DFT results

[r2SCAN+rVV10] a single Al adatom on bare TiC(100): closest C separation at the energetically most favourable adsorption site = 1.98 Å, adsorption height at the most stable site, measured from the clean surface's topmost atom = 2.09 Å, Bader charge at the preferred adsorption site = 0.75 e, absolute Hirshfeld spin moment of the adatom at its most stable site = 0.00 μB